{"formula": "monoclinic C4H8Cl2N8Zn", "sg": "P21/c, monoclinic", "case": "at 1.5 gigapascals", "xc": "rVV10", "calculated Eg (direct) [eV]": 4.261}